| Crystal | Symmetry | Method | Specific heat capacity at constant volume c$_{V}$ (T = 298 K) [kJ/(kg K)] |
|---|---|---|---|
| MgZnS$_{2}$ | No. 31 | r2SCAN | 0.576 |